DFT results

## Fe2GaGe [Fm-3m]
hybrid DFT (HSE06) results
elastic stiffness coefficient c44: 99.68 GPa
polycrystalline Poisson's ratio ν (Hill average): 0.285
longitudinal acoustic velocity (polycrystalline average): 6.300 km s⁻¹
polycrystalline shear wave velocity: 3.451 km s⁻¹
Debye temperature (elastic): 509.9 K

## MgGeAsP [I212121]
DFT (PBEsol) results
remark: doubtful
static dielectric constant ε0: 13.2

## Ag2ZnSiO4 [Pc], (001) biaxial strain, ε = -1.5%
hybrid DFT (HSE06) results
remark: without LO-TO splitting
highest optical phonon frequency at Γ: 940 1/cm

## ordered ZnS0.25Se0.5Te0.25 [Pmm2], shear strain of +3.6% between the [100] and [010] directions
DFT (LDA) results
E(ε) − E(0): 1.773 meV per atom
shear stress σs: 0.716 GPa

## MgPb2S2Se [Immm]
DFT (PBEsol) results
electron band mass: 0.22 m₀

## LiCuGa2Se4 [I-4]
vdW-DF results
mean atomic volume: 25.0 A^3/atom

## ordered LaAl0.5Ga0.5 [Amm2]
hybrid DFT (HSE06) results
ΔEf: -0.58 eV per atom

## Li2AuI [Fm-3m]
rSCAN results
directional harmonic mean hole mass ⟨1/mh*⟩⁻¹: 0.141 m₀

## Ga2AlN2P [Imm2], (001) biaxial strain, ε = +2.4%
DFT (PBEsol) results
calculated band gap: 0.29 eV

## BiSbAlS4Br [Cm], (001) biaxial strain, ε = -2.4%
HSE06+D3(BJ) results
mean atomic volume: 21.7 A^3/atom

## BaMg2As2O8 [R-3]
DFT (PBEsol) results
Debye temperature (elastic): 433.3 K

## Pb2CGe [R3m]
DFT (r2SCAN) results
remark: without LO-TO splitting
highest optical phonon frequency at Γ: 477 1/cm

## La2GaSn [Amm2]
hybrid DFT (HSE06) results
remark: doubtful: it includes the strain energy of another functional's geometry
ΔEf: -0.85 eV per atom

## Zr2Au [I4/mcm]
DFT (PBEsol) results
ΔEf: -0.40 eV per atom

## Al3PSb2 [P3m1], at the lattice parameters of Ga3PSb2
PET-OMat-S+D3(BJ) (machine-learned potential) results
remark: without LO-TO splitting
highest optical phonon frequency at Γ: 433 1/cm

## HfSc3Ir2 [Fmm2]
hybrid DFT (HSE06) results
ΔEf: -0.85 eV per atom

## GaSn3C3N [Pm]
LAK results
remark: doubtful: it includes the strain energy of another functional's geometry
ΔEf: 0.49 eV per atom

## FeCoGe4 [Cmmm]
SevenNet-l3i5 (machine-learned potential) results
mean atomic volume: 16.9 A^3/atom

## Ag2HgSiS3Te [Cm]
r²SCAN+D3(BJ)-ATM results
electron band mass: 0.18 m₀

## Zr2InN [R3m]
mBEEF results
density of electronic states g(E) within roughly 0.2 eV on either side of the Fermi level: 0.422 states/eV per atom
average band velocity magnitude at EF: 4.142 10⁵ m/s

## HfOS [P4/nmm]
DFT (PBEsol) results
mean atomic volume: 13.1 A^3/atom

## AgCu2In [Ama2]
DFT (LDA) results
remark: doubtful: it includes the strain energy of another functional's geometry
ΔEf: 0.04 eV per atom

## ZrNi2Zn3 [P6/mmm]
r²SCAN+rVV10 results
mean atomic volume: 13.8 A^3/atom

## Cd4HgTe5 [Imm2]
r²SCAN+D4 results
remark: doubtful: it includes the strain energy of another functional's geometry
ΔEf: -0.47 eV per atom